Simulation summary

According to r2SCAN+rVV10, C8H2Mn2O6 [R-3] has a formation energy of -0.77 eV/atom.
According to r2SCAN, Au3Ge2Sb2 [C2/m] has a volume of 22.8 Å³/atom.
According to r2SCAN, Ta3Ge [P4_2/n] has a field gradient Vzz (Ge) of 4.92 ×10²¹ V/m², a field gradient's asymmetry (Ge) of 0.24, a quadrupole coupling size (Ge) of 23.3 MHz and a highest NQR line (Ge) of 3.87 MHz.
At the r2SCAN level, CuInO2 [I-42d] shows a formation energy of -1.04 eV/atom.
According to r2SCAN+rVV10, C20H14BrClN2O2 [P-1] has a distance to the next valence band of 0.01 eV.
At the r2SCAN level, YZrPd2 [Amm2] shows a states at the Fermi level per eV per atom of its element (Y 4d) of 0.67, a states at the Fermi level per eV per atom of its element (Zr 4d) of 1.11 and a states at the Fermi level per eV per atom of its element (Pd 4d) of 0.12.
At the HSE06 level, MgScAlS4 [Imma] shows a calculated least direct gap of 2.09 eV and a calculated band gap with spin-orbit coupling of 2.06 eV.
According to r2SCAN, YMg9Zn2 [I4_1/amd] has a unscreened plasma energy of free electrons of 3.36 eV, a least unscreened plasma energy over polarisations of 3.26 eV, a lowest plasmon of 11.19 eV, a plasmonic quality −ε1/ε2 at 633 nm of 0.87, a sunlight absorbed by an opaque piece of 24 % and a daylight through a 10 nm film of 18 %.
At the r2SCAN level, SrCaZn2Ge2 [P-3m1] shows an absorption of a small sphere in water (400 to 700 nm) of 16 μm²/μm³ and an absorption of a small sphere in water (700 to 1350 nm) of 2.1 μm²/μm³.
At the r2SCAN level, Fe3Rh4Cu [R-3m] shows a volume of 13.2 Å³/atom.
According to r2SCAN, NbRhZn [P-62m] has a bulk modulus of 198 GPa.
At the r2SCAN level, MnPd5Cu6 [Immm] shows a nearest neighbours (Pd–Cu) of 2.57 Å and a nearest neighbours (Mn–Cu) of 2.63 Å.
According to r2SCAN, CdPd3O4 [Pm-3n] has an interband ε2 (3 eV) of 8.9 and an interband ε2 (5 eV) of 5.2.
At the r2SCAN level, gallium arsenate [I4_1md] shows a mean Bader charge (Ga) of 2.08 e, a mean Bader charge (As) of 2.87 e and a mean Bader charge (O) of -1.24 e.
According to r2SCAN, Hf3GeC2 [P6_3/mmc] has a resistivity times mean free path along worst axis of 18.1 ×10⁻¹⁶ Ω m².
At the r2SCAN+rVV10 level, K2CeSbSe4 [P2/m] shows a mean Bader charge (K) of 0.80 e, a mean Bader charge (Ce) of 1.80 e, a mean Bader charge (Sb) of 1.08 e and a mean Bader charge (Se) of -1.12 e.
According to r2SCAN, Sc4IrAu2Zn [R-3m] has a plasma frequency of 4.40 eV, a rms Fermi velocity of 4.70 ×10⁵ m/s, a resistivity times mean free path of 12.5 ×10⁻¹⁶ Ω m², a lowest plasma frequency of 3.95 eV, a highest plasma frequency of 4.61 eV and a resistivity times mean free path along best axis of 11.4 ×10⁻¹⁶ Ω m².
At the r2SCAN level, ScPd2Al [P4/mmm] shows a mean Bader charge (Sc) of 1.60 e, a mean Bader charge (Pd) of -1.61 e and a mean Bader charge (Al) of 1.61 e.
According to r2SCAN, BaTaS3 [Pnma] has an interband ε2 (0.5 eV) of 2.0, an interband ε2 (0.75 eV) of 0.67, an interband ε2 (1 eV) of 0.43, an interband ε2 (1.25 eV) of 0.69, an interband ε2 (1.5 eV) of 0.72 and an interband ε2 (2 eV) of 1.0.
According to r2SCAN+rVV10, BaSrMgTe3 [Pnma] has a distance to the next valence band of 0.00 eV.
According to r2SCAN+U, double perovskite YNMO has a bulk over shear modulus of 2.08, a longitudinal sound speed of 7.32 km/s, a transverse sound speed of 3.96 km/s, a mean sound speed of 4.42 km/s, a Debye temperature of 594 K and a minimum lattice thermal conductivity of 1.7 W/(m K).
According to r2SCAN, Ca3RhZn [Pmmn] has a formation energy of -0.31 eV/atom.
At the r2SCAN level, MgCr6P4 [P-6m2] shows a field gradient Vzz (Mg) of 0.23 ×10²¹ V/m², a field gradient's asymmetry (Mg) of 0.00, a quadrupole coupling size (Mg) of 1.10 MHz and a highest NQR line (Mg) of 0.331 MHz.
According to GW (G0W0 from r2SCAN), NaI [Fm-3m] has a calculated band gap of 6.23 eV. When it is measured, the band gap is 5.8 eV.